interstitial H in loosely packed, low-density amorphous InGaZnO4 (5.53 g/cm³), site-averaged (3 sites) with 1 In + 1 Zn in the surrounding shell; HSE06 hybrid DFT (remark: a learned potential made the glass; not checked against measurements; in r2SCAN it would probably ionise first at some sites; a larger cell would probably lower r2SCAN's barrier at some sites); lowest activation energy for one-step transfer of H from metal to oxygen forming OH, charge -1: 1.04 eV
SiO2(101) (α-cristobalite, single SiOH: 4.9 nm⁻²), O atom (in HHfI2O; bonded to H and Hf; accepting an H bond from O) of the adsorbed product of the step O-HfI3* + H2O → O-HfI2(OH)* + HI (earlier: HfI4 binds at O-H and loses I as HI), adsorbed at an areal density of 0.61/nm²; r2SCAN on r2SCAN+rVV10 geometries (remark: the product may have lower forms); initial-state Bader charge of O (no core hole): -1.28 e; Bader atomic charge q(O) in the core-hole final state, hole charge counted: -0.79 e; adsorbate Bader electron gain in the core-hole state (overstates charge transfer): 0.15
am-HfO2 with a surface OH concentration of 6.7 per nm², C atom (bonded to 2 H, O and C) of intact adsorbed EtOH, adsorbed at an areal density of 0.84/nm²; r2SCAN ΔSCF on r2SCAN+rVV10 geometries (remark: not checked against measurements; one small patch, and a learned potential made the glass); core-level C 1s binding-energy shift (relative to C bonded to 2 H, O and C in gaseous EtOH): -0.93 eV; initial-state part of the C 1s shift (relative to C bonded to 2 H, O and C in gaseous EtOH): 0.58 eV; final-state (screening) part of the C 1s shift (relative to C bonded to 2 H, O and C in gaseous EtOH): -1.51 eV
clean Ru(0001) surface, W atom (in Cl3OW; bonded to O and 3 Cl, and to 2 Ru of the surface) of reacted WOCl4 (split into Cl3OW (on Ru) and Cl (on Ru)), adsorbed at an areal density of 0.99/nm²; r2SCAN on r2SCAN+rVV10 geometries (remark: other products may be lower); initial-state Bader charge of W (no core hole): 1.81 e; Bader atomic charge q(W) in the core-hole final state, hole charge counted: 1.39 e; adsorbate Bader electron gain in the core-hole state (overstates charge transfer): 1.19
Mo(110) with 5.4×10¹⁴ Cl/cm² on its terrace, etch step *MoCl2 + *Cl → MoCl3(g) (the Mo is an adatom, and takes Cl from the terrace), 1.12 nm² supercell; RPBE//r2SCAN+rVV10 (remark: not checked against measurements; a structure isn't fully relaxed); ΔE‡: 0.71 eV; activation energy of the reverse reaction, measured from the adsorbed products: 0.23 eV